Calculations on HfO$_2$ (polar orthorhombic Pca2₁) doped with Mg on 6.25% of the cation sublattice and charge-balanced by vacancies on 3.12% of O sites ((111) film, equibiaxial strain -2%, one SQS realization, cell contents Hf$_{30}$Mg$_2$O$_{62}$) with r²SCAN+rVV10 yield a mean Mg charge state from Bader partitioning, positive for electron loss of 1.77 e, a mean Hf charge state from Bader partitioning, positive for electron loss of 2.72 e and a mean O charge state from Bader partitioning, positive for electron loss of -1.37 e.
Calculations on polar orthorhombic (Pca21) Hf0.5Zr0.5O2 with Mg on 6.25% of the cation sites and compensating vacancies on 3.12% of the O sites (clamped to the polar phase's (111) plane at -2% biaxial strain, in its own lowest orientation, one quasi-random Hf15Zr15Mg2O62 cell) with r²SCAN+rVV10 yield a mean Mg charge state from Bader partitioning, positive for electron loss of 1.77 e, a mean Hf charge state from Bader partitioning, positive for electron loss of 2.72 e, a mean Zr charge state from Bader partitioning, positive for electron loss of 2.68 e and a mean O charge state from Bader partitioning, positive for electron loss of -1.36 e.
With r²SCAN+rVV10, we obtain for (Mg, W) co-doped monoclinic HfO$_2$ (P21/c) with 3.12% Mg and 3.12% W on the cation sites (relaxed lattice parameters and positions (zero stress), one Hf$_{30}$MgWO$_{64}$ SQS, no configurational averaging) a mean Mg charge state from Bader partitioning, positive for electron loss of 1.78 e, a mean Hf charge state from Bader partitioning, positive for electron loss of 2.72 e, a mean W charge state from Bader partitioning, positive for electron loss of 3.14 e and a mean O charge state from Bader partitioning, positive for electron loss of -1.35 e.